DFT results

tetragonal Cu2InGaSe4 [I-4]; GGA-PBE; calculated electronic gap between occupied and empty levels: 0.000 eV
CoMn [R-3m], (10-10) surface, 5.6 Å film; MEAM (force field); surface energy γ: 1.77 J/m2
rhombohedral Zr3CN [R3c], neutral nitrogen self-interstitial, 30 atoms per supercell, pure elements as reference; r2SCAN meta-GGA; formation enthalpy: -3.81 eV
Co3PdSi4 [R3], Ru substituting for Co, 1 in 12; r2SCAN meta-GGA (remark: doubtful: it includes the strain energy of another functional's geometry); substitution energy: -0.62 eV